Relaxed structures from a DFT study of an O vacancy near the interface of Al2O3 on In-terminated InP(001)

They can include metastable forms and reference structures, such as a clean host or a free molecule. Learned potentials proposed many of the starting structures, and made any amorphous part.

A periodic cell (Al58H2In56O97P48), relaxed in HSE06:
261
Lattice="11.8136 0 0 0 11.8136 0 0.3338 0.4991 31.6408" pbc="T T T"
In 6.429 5.717 0.014
In 0.515 0.134 0.072
In 8.98 3.065 0.15
O 7.875 10.824 0.105
In 2.745 3.325 0.241
In 11.483 6.319 0.173
In 6.074 0.028 0.436
In 8.92 9.228 0.91
In 2.934 9.092 0.986
P 4.516 4.75 1.571
P 7.417 1.774 1.705
P 10.287 4.653 1.699
P 1.539 1.714 1.825
P 1.355 7.421 1.847
P 7.316 7.483 1.777
P 10.639 10.777 1.865
P 4.547 10.635 2.042
In 8.967 0.308 3.211
In 11.819 3.201 3.189
In 5.901 3.27 3.151
In 3.058 6.08 3.224
In 8.847 6.092 3.26
In 0.044 9.115 3.322
In 2.974 0.332 3.387
In 5.975 8.99 3.37
P 4.536 1.781 4.747
P 1.539 4.628 4.69
P 7.38 4.642 4.744
P 10.358 7.585 4.72
P 7.497 10.574 4.688
P 10.367 1.779 4.752
P 4.42 7.587 4.786
P 1.549 10.566 4.796
In 5.996 0.23 6.175
In 11.841 0.256 6.198
In 3.001 3.195 6.218
In 8.882 3.207 6.232
In 0.069 6.129 6.171
In 5.941 6.129 6.232
In 8.923 9.092 6.204
In 3.001 9.103 6.273
P 1.523 1.713 7.684
P 7.433 1.702 7.701
P 4.466 4.662 7.706
P 10.392 4.679 7.677
P 1.51 7.607 7.696
P 7.427 7.63 7.679
P 4.508 10.592 7.688
P 10.385 10.575 7.681
In 8.919 6.16 9.149
In 3.004 0.239 9.158
In 8.916 0.229 9.17
In 5.953 3.188 9.166
In 11.857 3.191 9.157
In 2.995 6.14 9.169
In 5.959 9.1 9.169
In 11.848 9.095 9.16
P 4.471 1.721 10.639
P 10.397 1.705 10.643
P 1.502 4.685 10.639
P 7.441 4.682 10.622
P 4.489 7.601 10.638
P 10.39 7.615 10.649
P 1.506 10.581 10.627
P 7.439 10.567 10.645
In 11.856 0.228 12.149
In 5.979 0.264 12.1
In 2.982 3.208 12.09
In 8.927 3.214 12.09
In 5.981 6.144 12.134
In 2.963 9.063 12.061
In 8.903 9.078 12.117
In 11.855 6.144 12.15
P 4.458 10.546 13.47
P 1.498 1.776 13.586
P 7.454 1.766 13.563
P 10.39 4.648 13.626
P 4.477 4.653 13.575
P 1.513 7.64 13.623
P 7.485 7.585 13.636
P 10.347 10.552 13.607
In 3.03 0.246 14.91
In 2.995 6.112 15.042
In 5.976 9.164 14.958
In 8.906 0.287 15.054
In 5.934 3.176 15.066
In 11.762 9.037 15.115
In 11.836 3.198 15.163
In 8.948 6.081 15.165
P 4.596 7.581 16.431
P 1.41 10.741 16.372
P 4.631 1.473 16.451
P 7.276 10.752 16.455
P 10.391 1.652 16.633
P 7.419 4.578 16.628
P 1.559 4.693 16.591
P 10.491 7.45 16.723
In 2.95 9.102 17.446
In 8.798 9.093 17.529
In 3.03 2.925 17.66
In 6.297 6.419 17.963
In 8.812 2.966 18.15
In 0.303 0.445 18.16
In 6.038 0.319 18.448
O 1.47 7.941 18.355
In 0.483 6.146 18.48
O 7.282 8.085 18.594
O 1.485 2.027 18.784
O 7.749 1.384 19.139
O 4.401 3.305 19.166
H 9.568 4.024 19.283
O 2.68 10.107 19.309
O 8.608 10.204 19.343
O 3.239 5.921 19.734
O 4.309 0.652 19.75
Al 1.306 8.97 19.756
O 5.626 10.236 19.802
O 0.64 4.574 19.92
Al 7.119 9.267 19.915
Al 4.508 4.805 20.024
O 5.964 5.831 19.957
O 11.42 9.335 20.017
O 11.491 11.779 20.066
Al 1.085 2.907 20.249
Al 10.074 10.629 20.317
Al 3.964 10.817 20.321
O 11.668 6.917 20.604
Al 4.361 2.2 20.733
Al 7.928 1.4 20.952
O 11.374 2.442 21.013
O 6.221 2.161 21.121
O 2.231 8.289 21.112
O 2.567 2.91 21.229
Al 2.907 6.687 21.238
O 9.488 0.425 21.325
Al 0.42 5.49 21.414
O 7.091 8.207 21.384
Al 6.107 6.696 21.538
Al 10.931 8.316 21.498
O 4.72 3.977 21.599
O 9.521 9.512 21.589
O 8.497 3.041 21.693
Al 11.337 0.768 21.773
O 3.145 10.631 21.982
Al 10.222 3.242 22.133
Al 6.667 3.652 22.123
O 7.268 11.945 22.141
O 4.437 6.841 22.152
O 4.241 1.148 22.34
O 10.866 4.877 22.396
O 1.199 0.894 22.542
O 6.859 5.426 22.542
Al 3.07 4.011 22.6
O 9.818 7.371 22.632
Al 2.124 9.233 22.621
Al 8.422 8.545 22.671
O 0.303 9.029 22.685
Al 5.916 1.053 22.813
Al 8.914 11.504 23.003
Al 2.811 12.118 22.993
O 10.812 11.445 23.185
O 10.93 2.308 23.463
O 6.46 2.655 23.568
Al 10.191 6.006 23.645
O 1.567 3.743 23.717
O 2.843 8.082 23.787
O 8.501 9.964 23.844
Al 0.972 2.04 23.939
O 4.102 4.712 23.89
Al 3.778 6.54 23.984
O 7.561 7.694 24.024
Al 11.731 10.206 23.97
O 8.784 1.094 24.155
Al 7.171 6.004 24.242
O 1.75 10.319 24.225
O 8.871 5.187 24.447
O 2.743 1.233 24.532
O 6.105 0.42 24.586
O 11.66 6.348 24.599
Al 7.282 1.721 24.793
Al 1.132 5.104 24.858
O 5.272 6.831 24.865
Al 10.232 1.648 25.112
Al 2.357 8.959 25.245
Al 8.134 8.952 25.284
O 12.021 1.432 25.41
Al 4.991 4.54 25.405
O 6.727 4.754 25.418
O 2.568 5.943 25.38
O 10.956 9.564 25.41
O 6.322 9.566 25.59
O 9.402 7.589 25.759
Al 8.456 4.131 25.908
Al 11.315 7.762 25.874
O 10.155 3.328 25.99
Al 3.647 1.391 26.059
O 4.566 2.956 26.143
Al 5.372 8.161 26.053
Al 6.043 11.243 26.064
O 7.779 2.492 26.234
O 1.001 4.273 26.433
O 1.202 8.309 26.377
O 3.69 8.742 26.356
O 9.691 0.473 26.501
O 4.533 11.819 26.741
O 8.554 9.729 26.886
Al 10.232 10.523 26.88
Al 0.713 0.976 26.993
O 4.456 5.317 27.014
Al 2.577 5.079 27.139
Al 11.38 3.592 27.241
O 11.056 6.537 27.204
Al 9.292 6.647 27.241
O 12.027 11.176 27.237
O 2.353 1.43 27.305
O 6.524 7.455 27.251
O 8.601 5.056 27.445
O 6.898 12.09 27.415
Al 8.385 1.298 27.598
Al 2.564 8.082 27.741
Al 4.768 3.641 27.901
O 11.511 1.998 28.046
O 1.894 6.422 28.101
Al 7.635 8.869 28.246
Al 5.518 6.326 28.268
O 3.027 3.786 28.363
O 10.787 9.432 28.416
O 4.122 7.545 28.535
Al 5.356 12.173 28.538
O 4.848 2.075 28.638
O 6.116 4.629 28.646
Al 12.057 6.138 28.561
O 6.069 9.683 28.63
O 8.814 7.483 28.66
O 8.512 2.689 28.754
O 11.661 4.432 28.816
O 1.973 9.526 28.846
Al 0.384 10.371 28.768
Al 3.031 1.916 28.936
Al 7.842 4.264 28.915
O 9.189 12.148 29.05
O 3.661 11.941 29.329
Al 10.649 1.227 29.421
Al 5.147 8.552 29.562
Al 9.987 8.412 29.671
O 8.459 9.557 29.745
O 11.454 7.114 29.816
O 6.077 7.085 29.941
O 11.777 11.713 29.902
Al 3.001 10.499 29.96
Al 8.019 11.217 29.988
O 6.421 12.035 30.028
O 1.712 2.143 30.144
Al 0.554 3.494 30.176
O 8.086 4.833 30.628
O 10.884 2.5 30.72
O 4.144 9.367 30.706
H 4.252 3.049 30.855
O 1.267 4.731 31.205
O 10.351 8.452 31.424
O 2.104 10.838 31.426

A periodic cell (Al58H2In56O98P48), relaxed in r2SCAN:
262
Lattice="11.8136 0 0 0 11.8136 0 0.3338 0.4991 31.6408" pbc="T T T"
In 0.443 0.189 0.039
In 6.449 5.676 0.042
In 11.483 6.276 0.063
O 7.869 10.832 0.074
In 8.989 3.073 0.179
In 2.696 3.336 0.169
In 6.061 0.046 0.415
In 8.939 9.234 0.877
In 2.889 9.136 1.028
P 4.492 4.735 1.543
P 7.403 1.783 1.7
P 10.293 4.683 1.688
P 1.519 1.749 1.793
P 1.324 7.406 1.793
P 7.327 7.497 1.752
P 10.63 10.801 1.845
P 4.544 10.666 2.039
In 5.885 3.284 3.146
In 8.96 0.321 3.205
In 11.822 3.232 3.185
In 3.052 6.097 3.189
In 8.852 6.118 3.255
In 0.038 9.117 3.287
In 2.963 0.371 3.367
In 5.982 9.006 3.352
P 4.533 1.798 4.745
P 10.37 1.798 4.738
P 1.55 4.652 4.681
P 7.381 4.658 4.728
P 10.366 7.606 4.713
P 7.502 10.588 4.679
P 4.42 7.601 4.76
P 1.549 10.579 4.763
In 6.006 0.249 6.169
In 11.852 0.273 6.182
In 3.012 3.223 6.218
In 8.891 3.231 6.224
In 0.086 6.155 6.165
In 5.948 6.152 6.219
In 8.937 9.117 6.2
In 3.013 9.129 6.253
P 1.539 1.729 7.671
P 7.449 1.722 7.694
P 4.483 4.686 7.704
P 10.41 4.701 7.667
P 1.531 7.632 7.687
P 7.441 7.652 7.667
P 4.523 10.61 7.678
P 10.403 10.597 7.676
In 11.882 3.214 9.149
In 8.943 6.191 9.139
In 3.03 0.267 9.152
In 8.939 0.254 9.169
In 5.978 3.213 9.166
In 3.018 6.17 9.169
In 5.983 9.127 9.165
In 11.874 9.12 9.158
P 4.501 1.742 10.64
P 10.428 1.729 10.639
P 1.529 4.706 10.635
P 7.471 4.713 10.614
P 4.522 7.625 10.636
P 10.418 7.637 10.648
P 1.538 10.606 10.621
P 7.467 10.59 10.648
In 6.014 0.291 12.114
In 11.896 0.255 12.146
In 3.021 3.238 12.092
In 8.969 3.255 12.08
In 6.02 6.176 12.139
In 3.007 9.099 12.059
In 8.938 9.104 12.123
In 11.886 6.165 12.156
P 4.506 10.562 13.487
P 1.541 1.799 13.586
P 7.498 1.815 13.553
P 4.519 4.684 13.578
P 10.429 4.669 13.641
P 7.528 7.608 13.648
P 1.562 7.663 13.609
P 10.391 10.581 13.608
In 3.074 0.273 14.916
In 8.966 0.35 15.042
In 6.026 9.183 14.997
In 5.995 3.225 15.077
In 3.056 6.163 15.051
In 11.826 9.062 15.1
In 11.89 3.214 15.176
In 8.973 6.092 15.186
P 4.67 1.529 16.446
P 1.472 10.746 16.379
P 7.325 10.837 16.429
P 4.669 7.578 16.471
P 1.614 4.729 16.58
P 10.459 1.669 16.657
P 7.455 4.609 16.678
P 10.545 7.477 16.714
In 3.02 9.111 17.46
In 8.886 9.183 17.452
In 3.117 3.011 17.69
In 6.358 6.438 18.095
In 0.387 0.445 18.177
In 8.885 3.006 18.167
In 6.049 0.413 18.436
In 0.486 6.177 18.428
O 1.547 7.938 18.389
O 7.281 8.22 18.415
O 1.567 2.046 18.763
O 7.824 1.401 19.125
O 4.516 3.379 19.183
H 9.678 4.078 19.275
O 2.697 10.144 19.322
O 8.697 10.246 19.312
O 4.291 0.726 19.736
O 3.498 6.025 19.709
O 5.64 10.331 19.72
Al 1.356 8.981 19.775
Al 7.141 9.36 19.766
O 0.777 4.606 19.877
O 11.461 9.331 20.019
Al 4.723 4.869 20.079
O 6.186 5.873 20.114
O 11.577 11.782 20.097
Al 1.152 2.915 20.223
Al 10.146 10.652 20.3
Al 3.982 10.884 20.306
O 11.736 6.94 20.644
Al 4.398 2.258 20.739
Al 7.986 1.391 20.934
O 11.432 2.454 20.962
O 6.274 2.149 21.11
O 2.295 8.317 21.142
O 2.606 2.923 21.237
Al 3.176 6.827 21.18
O 7.221 8.314 21.164
O 9.557 0.425 21.339
Al 0.519 5.495 21.36
Al 10.978 8.333 21.512
O 4.769 3.982 21.631
O 9.615 9.597 21.645
O 8.562 3.013 21.674
Al 11.366 0.797 21.809
Al 6.354 6.825 21.846
O 3.182 10.648 22.003
Al 10.277 3.23 22.084
Al 6.729 3.639 22.145
O 2.154 5.658 22.145
O 7.305 11.889 22.078
O 4.58 6.928 22.241
O 4.288 1.16 22.313
O 10.986 4.848 22.336
O 1.228 0.867 22.536
Al 8.411 8.573 22.54
Al 3.096 4.064 22.6
O 6.99 5.318 22.625
O 9.824 7.381 22.642
O 0.348 9.012 22.712
Al 2.166 9.256 22.662
Al 5.965 1.025 22.756
Al 8.929 11.43 22.968
Al 2.864 12.161 22.959
O 10.807 11.426 23.3
O 10.958 2.226 23.388
O 7.198 7.597 23.447
Al 10.282 5.952 23.536
O 6.498 2.598 23.557
O 1.584 3.692 23.734
O 8.423 9.884 23.833
Al 1.019 2 23.944
O 4.11 4.759 23.907
O 2.912 8.153 23.864
Al 3.797 6.571 23.985
Al 11.722 10.148 24.012
O 8.762 1.029 24.122
Al 7.455 6.06 24.314
O 1.721 10.33 24.297
O 9.056 5.088 24.413
O 2.766 1.255 24.507
O 11.723 6.36 24.532
O 6.104 12.159 24.535
Al 7.272 1.656 24.786
Al 1.166 5.049 24.826
Al 10.246 1.512 25.028
O 5.181 6.777 25.045
Al 7.916 8.982 25.263
Al 2.446 9.053 25.315
O 12.029 1.37 25.389
Al 5.055 4.714 25.415
O 6.822 4.779 25.411
O 2.535 5.944 25.41
O 10.869 9.325 25.375
O 8.389 7.27 25.593
O 6.204 9.508 25.585
Al 11.586 7.712 25.789
O 10.13 3.179 25.925
Al 8.481 4.038 25.875
Al 3.646 1.462 26.039
Al 5.959 11.221 26.024
O 4.576 3.034 26.112
O 7.737 2.424 26.244
Al 5.289 8.109 26.184
O 0.928 4.273 26.411
O 1.273 8.35 26.406
O 9.666 12.163 26.442
O 3.684 8.796 26.518
O 4.472 11.831 26.695
O 8.512 9.603 26.855
Al 10.177 10.415 26.883
Al 0.699 0.894 26.976
O 10.828 6.698 27.019
Al 2.535 5.086 27.145
O 4.428 5.341 27.098
Al 9.024 6.639 27.121
Al 11.334 3.486 27.171
O 12.01 11.08 27.189
O 2.32 1.44 27.268
O 8.644 4.956 27.43
O 6.378 7.458 27.426
O 6.857 12.008 27.378
Al 8.36 1.205 27.55
Al 2.508 8.072 27.839
Al 4.753 3.63 27.877
O 11.479 1.925 28.013
O 1.728 6.417 28.054
O 2.988 3.776 28.348
Al 7.519 8.816 28.266
Al 11.848 6.127 28.39
Al 5.433 6.276 28.401
O 10.711 9.415 28.419
Al 5.305 12.123 28.52
O 4.81 2.042 28.581
O 8.717 7.44 28.61
O 8.589 2.599 28.741
O 11.537 4.411 28.709
O 6.127 4.574 28.666
O 3.993 7.482 28.689
O 5.962 9.694 28.651
Al 0.304 10.363 28.789
Al 2.991 1.911 28.907
Al 7.871 4.185 28.9
O 1.886 9.505 28.918
O 9.145 12.042 28.984
O 3.597 11.93 29.304
Al 10.531 1.244 29.387
Al 9.901 8.353 29.635
Al 5.073 8.542 29.621
O 11.268 7.015 29.715
O 8.364 9.494 29.749
O 11.702 11.732 29.873
O 6.008 7.072 30.021
Al 2.934 10.512 29.994
Al 7.967 11.173 29.971
O 6.389 12.033 30
O 1.67 2.174 30.111
Al 0.492 3.517 30.09
O 8.103 4.798 30.602
O 10.855 2.502 30.69
O 4.097 9.408 30.746
H 4.225 3.081 30.786
O 1.202 4.769 31.113
O 10.379 8.474 31.362
O 2.053 10.889 31.456
